Computed values

| crystal | system | theory | Hirshfeld charge at the Co center of the product [e] |
|---|---|---|---|
| gas-phase reaction CoCp(CO) + SiH3OH → CoH(OSiH3)Cp(CO) | second reactant: a molecular model of a lone silanol, in its smallest model; surface modeled: silica | ωB97X-D3(BJ) | 0.13 |